{"formula": "CsRbSr2As2", "sg": "#99", "xc": "PBEsol", "softest optical mode frequency at q = 0 (negative if unstable) [cm⁻¹]": 28.92}
{"formula": "half-Heusler NbRhSn", "case": "-0.75% uniaxial strain along [111]", "xc": "r2SCAN", "calculated minimum direct band gap [eV]": 1.123}
{"formula": "defect chalcopyrite CdAl2Te4", "sg": "#82", "xc": "PBEsol", "cell volume per atom [Å³ per atom]": 31.7}
{"formula": "ZrGa2-type TiAl2", "case": "-2% biaxial strain in the (100) plane", "xc": "r2SCAN", "density of states within about 0.2 eV of the Fermi energy [states/eV per atom]": 0.412, "elastic strain energy [meV/atom]": 9.871, "⟨σ∥⟩ (tension positive) [GPa]": -5.244}